DFT results

hydroxylated anatase TiO2(001) at a terminal OH coverage of 4.7 nm⁻², surface O atom (bonded to H and Ti, and to B of the adsorbate; donating an H bond to O; 0.1 Å below the adsorbate-free surface's top heavy atom) beside intact adsorbed BF3, surface coverage 0.78 nm⁻² by r²SCAN+rVV10 (remark: the real surface's full reconstruction is left out) => d(O–H) 1.03 Å, d(O–Ti) 1.88 Å, interatomic distance of the O-B bond (substrate to adsorbate) 1.55 Å, H···acceptor distance of the hydrogen bond donated to O 1.44 Å
hydroxylated wurtzite ZnO(0001), with 5.6 bridging OH per nm², surface O atom (bonded to H and 2 Zn; donating an H bond to O; 0.1 Å above the adsorbate-free surface's top heavy atom) beside the adsorbed product of the step O-Ga(NMe2)2* + H2O → O-Ga(NMe2)(OH)* + HNMe2 (earlier: Ga(NMe2)3 monomer binds at O-H and loses NMe2 as HNMe2), coverage 0.92 per nm² by r²SCAN+rVV10 (remark: the slab has an unscreened polarization field; the product may have lower forms) => d(O–H) 0.98 Å, d(O–Zn) 2.02 Å, H···acceptor distance of the hydrogen bond donated to O 1.90 Å
(101)-oriented α-cristobalite SiO2 with surface concentrations of 2.4 × 10¹⁴ OSi(CH3)3/cm² and 2.4 × 10¹⁴ OH/cm², surface O atom (bonded to H and Si, and to Si of the adsorbate; 3.3 Å below the adsorbate-free surface's top heavy atom) beside intact adsorbed SiH2, surface coverage 0.61 nm⁻² by r²SCAN+rVV10 (remark: one of several forms of this termination; at best metastable, as a reacted form is lower) => d(O–H) 0.97 Å, d(O–Si) 1.68 Å, interatomic distance of the O-Si bond (substrate to adsorbate) 2.00 Å
amorphous Si2N2O terminated with 1.7 NH2, 3.4 OH and 3.4 NH per nm², O atom (in HO2; bonded to H and O; accepting an H bond from O, donating an H bond to N) of the adsorbed product of the step NH2* + H2O2 → OOH* + NH3, surface coverage 0.85 nm⁻² by r²SCAN+rVV10 (remark: one small patch, and a learned potential made the glass; the surface is metastable, as it has a lower form; the product may have lower forms) => d(O–H) 0.99 Å, d_O-O 1.47 Å, H···A contact length of the accepted hydrogen bond (D = O) 2.07 Å, H···acceptor distance of the hydrogen bond donated to N 1.92 Å, vertical distance above the highest heavy atom of the adsorbate-free surface 0.3 Å